- 4H-SiC (P63mc), S on C's site next to a vacancy of Si, 4H polytype, charge -1, spin 1/2, on the hexagonal site of C and the quasi-cubic site of Si, about C1 symmetry, nucleus: Si with 4 C at 1.84 to 1.91 Å, 1.84 Å from the atom with the most spin: DD-PBE0 on HSE06 geometries site spin magnetisation (Voronoi-cell integration) 0.006 electrons
- monoclinic HfO2 (P21/c), Ca on Hf's site next to Si on Hf's site, charge -1, spin 1/2, about C1 symmetry, nucleus: Hf with 7 O at 2.02 to 2.33 Å, 3.54 Å from the atom with the most spin: HSE06 (remark: this charge is never the stable one) site spin magnetisation (Voronoi-cell integration) -0.001 electrons, d-orbital spin population in the atom's PAW sphere -0.002 electrons